DFT results

formula & symmetry & functional & result \\
\hline
C7H6N4Zn & C2/c & r2SCAN+rVV10 & hole mass (at 6° from the normal to the bc plane) 2.9 m_e; hole mass (at 6° from c) 10 m_e; hole mass (along b) 21 m_e \\
orthorhombic In2Zr5Hf & Pbam & DFT (r2SCAN) & mean interband ε2 from 800 to 2500 nm 50 \\